Computed values

With PBE0@PBE, we obtain for a (110) slab of LiPS3 [No. 12] (22.5 Å slab) an E_vac − E_VBM of 7.5 eV.

With PBEsol, we obtain for a (111) slab of C [No. 227] (H-terminated 12.3 Å slab) an E_vac − E_VBM of 3.5 eV.